compound	case	functional	remark	result
Hf₀.₅Zr₀.₅O₂ with the monoclinic P21/c structure and 12.5% cationic substitution by Te	zero external stress, random alloy modelled by one Hf₁₄Zr₁₄Te₄O₆₄ SQS	HSE06 hybrid DFT	not checked against measurements	calculated band gap (counting any defect levels) 4.10 eV
Al(CH3CH(CH2)CH3)2(dmap) adsorbed on Al-terminated θ-CuAl2(001)	dmap: 1-dimethylamino-2-propoxide	detailed balance with unit sticking on optB88-vdW//rev-vdW-DF2	the same calculation in rev-vdW-DF2 missed its lab check on binding energies	log10 of the desorption rate constant in s⁻¹ (200 °C) -1.2; log10 of the desorption rate constant in s⁻¹ (300 °C) 2.3; log10 of the desorption rate constant in s⁻¹ (400 °C) 4.8